Calculated properties

Compound	Case	Method	Remark	Difference between grain-boundary and bulk activation energies plus segregation energy (lowest-barrier direction) [eV]
O diffusion along the coincidence interface of Mo(110) with Ta-terminated WC-type TaN(0001)	matched at 15:14 surface cells, rotated by 0.4°, TaN strained by 1.4% and -0.7%	GGA-PBEsol	the same calculation in r2SCAN missed its lab check; an idealized interface; the path in the bulk is nearly flat, and its top is unsure	-0.70